{"formula": "Zr8C4N3", "sg": "C2/m", "xc": "r2SCAN", "E_f [eV atom⁻¹]": -1.38}
{"formula": "Rb4SiO4", "sg": "I-4", "xc": "r2SCAN", "E_f [eV atom⁻¹]": -2.09}
{"formula": "Ga2SiTe5", "sg": "Pnnm", "xc": "r2SCAN+rVV10", "E_f [eV atom⁻¹]": -0.23}
{"formula": "WB6", "sg": "P63/mmc", "xc": "r2SCAN", "E_f [eV atom⁻¹]": -0.13}
{"formula": "FeGeF7", "sg": "C2221", "xc": "r2SCAN+U+rVV10", "E_f [eV atom⁻¹]": -2.59}
{"formula": "Hf4W14Bi", "sg": "P4/mmm", "case": "no spin", "xc": "r2SCAN", "E_f [eV atom⁻¹]": 0.02}
{"formula": "TiMo4Ga2", "sg": "R-3m", "xc": "r2SCAN", "E_f [eV atom⁻¹]": 0.05}
{"formula": "Y3Rh2Ge", "sg": "Pnma", "xc": "r2SCAN", "E_f [eV atom⁻¹]": -0.87}